Simulation summary

We ran r²SCAN+rVV10 on Si3As2S3 in P1 and found that its net moment is 0.00 μB per atom.
We ran r2SCAN meta-GGA on NbPdZn2 in C2/m and found that its density is 9.13 g/cm³, its energy above competing phases is 97 meV/atom, its cohesive energy is 3.67 eV/atom and its states at Fermi level is 0.39 per eV per atom.